Task: estimate the r²SCAN+rVV10//rev-vdW-DF2 result for SiH2Br2* dissociation into SiHBr2* and H* on the Si-terminated C49-TiSi2(021) surface (a < c < b) (remark: not checked against measurements).
Answer: reaction energy for separately adsorbed reactants and products -1.21 eV

Task: estimate the r²SCAN+rVV10//rev-vdW-DF2 result for the reaction cyclo[C(CH)CHCHCHCHCH]* → cyclo[C(C)CHCHCHCHCH]* + H* on Mo(110) (remark: not checked against measurements).
Answer: reaction energy for separately adsorbed reactants and products -0.30 eV

Task: estimate the optB88-vdW//rev-vdW-DF2 result for CH3CHC(O)CHC* dissociation to CH2CHC(O)CHC* + H* at the (0001) surface of ruthenium (remark: not checked against measurements).
Answer: reaction energy for separately adsorbed reactants and products -0.32 eV

Q: What does r²SCAN+rVV10//rev-vdW-DF2 give for the dissociation of adsorbed BCl into adsorbed B and Cl on Cu(111) (remark: not checked against measurements)?
A: The reaction energy for separately adsorbed reactants and products is 0.77 eV.

Task: estimate the ωB97M-V//r²SCAN+rVV10 result for the reaction O-H* + B2H6 → O-B2H5* + H2 on SiO2 (amorphous, dried, strained exposed Si, 1.4 free OH/nm²) (1.45 nm² cell) (remark: not checked against measurements; one patch of a glass that a learned potential made; other bonds change too; the gaseous product is hardly bound there; the slab has a lower form).
Answer: ΔE_rxn (separated reactants → adsorbed products) 0.04 eV

Task: estimate the r²SCAN+rVV10//rev-vdW-DF2 result for the reaction CCHCHCHCC* → CCHCHCHC* + C* on Ir(111) (remark: not checked against measurements).
Answer: reaction energy for separately adsorbed reactants and products -0.75 eV

Q: What does rev-vdW-DF2 give for H atom transfer from adsorbed CH3CH to the Si-terminated NiSi2(111) surface, leaving CH2CH* (remark: not checked against measurements)?
A: The reaction energy for separately adsorbed reactants and products is -0.03 eV.

Task: estimate the RPBE//r²SCAN+rVV10 result for the etch step CCl4(g) → CCl3 (on 2 Ti) + Cl (on 1 Ti), where the CCl3 is held only through its Cl, with no bond from its C to the surface (CCl4 breaking its C-Cl bond) on TiN(100) at zero adsorbate coverage (1.16 nm² cell) (remark: not checked against measurements; a far lower form of the product probably exists).
Answer: ΔE_rxn (separated reactants → product) -1.44 eV

Q: What does optB88-vdW//rev-vdW-DF2 give for CH3N(C)CH3* dissociation to CH3N(C)CH2* + H* at the (110) surface of tungsten (remark: not checked against measurements)?
A: The reaction energy for separately adsorbed reactants and products is -0.32 eV.

Task: estimate the RPBE//rev-vdW-DF2 result for the surface reaction AlH(CH3)2Br* + ScBr2* ⟶ AlH(CH3)Br* + Sc(CH3)Br2* on the Al/Sc-terminated Al3Sc(111) slab (remark: this method puts whole depositions too far uphill).
Answer: reaction energy for separately adsorbed reactants and products -0.02 eV

Task: estimate the RPBE//rev-vdW-DF2 result for C6* (chain) → CCCCC* + C* on Rh(111) (chain-C6: a chain of bare carbon atoms) (remark: not checked against measurements).
Answer: reaction energy for separately adsorbed reactants and products -0.08 eV

Task: estimate the r²SCAN+rVV10 result for the etch step *PtCl + *Cl → PtCl2(g) (the Pt is an adatom, and takes Cl from the terrace) on Pt(111) at a terrace loading of 5.6 Cl/nm² (1.07 nm² cell) (remark: not checked against measurements; its electronic state is in doubt; the open-shell product is less sure).
Answer: energy of reaction with the products at infinite separation 3.13 eV, reaction energy of the product desorption step 3.26 eV and product desorption energy, starting from its lowest-energy adsorption mode found 3.61 eV

Q: What does r²SCAN+rVV10//rev-vdW-DF2 give for the reaction CH3* → CH2* + H* on Ni/Si-terminated NiSi(010) (axes b < a < c) (remark: not checked against measurements)?
A: The reaction energy for separately adsorbed reactants and products is -0.12 eV.

Task: estimate the r²SCAN+rVV10 result for the reaction N-H* + HfCp(NMe2)3 → N-Hf(C5H5)(NMe2)2* + HNMe2 (HfCp(NMe2)3 = (cyclopentadienyl)tris(dimethylamido)hafnium) at a full inhibitor layer of butylamine (bound by BuNH2 → C4H11N*; 1.7 per nm²) on amorphous Si3N4 with 4.3 NH2 and 4.3 NH per 100 Å² of surface (1.16 nm² cell) (remark: not checked against measurements; a spectator ligand has slipped on or left its metal; its edge-sharing tetrahedra may be unusually reactive; one patch of a glass that a learned potential made; the slab has a lower form).
Answer: ΔE_rxn (separated reactants → adsorbed products) -0.54 eV

Task: estimate the rev-vdW-DF2 result for the CCCCC* → CCCC* + C* step on the tetragonal MoSi2(112) surface with Si termination (remark: not checked against measurements; the surface itself rearranges).
Answer: reaction energy for separately adsorbed reactants and products 0.89 eV

Q: What does ωB97M-V//r²SCAN+rVV10 give for the reaction N-H* + HfCp2Cl2 → N-Hf(C5H5)2Cl* + HCl (HfCp2Cl2 = dichlorobis(cyclopentadienyl)hafnium) on (3 NH2 + 1 NH3) per 4 top Al atoms on AlN(0001) (1.00 nm² cell) (remark: not checked against measurements; crowded by its periodic images; the polar slab has an unscreened field)?
A: The overall energy change of reaction from isolated reactants to isolated products is 1.23 eV.

Task: estimate the rev-vdW-DF2 result for the reaction Ta(CH3)Cl* → TaCl* + CH3* on Si-terminated TaSi2(10-12) (remark: this method puts whole depositions too far uphill).
Answer: reaction energy for separately adsorbed reactants and products -0.47 eV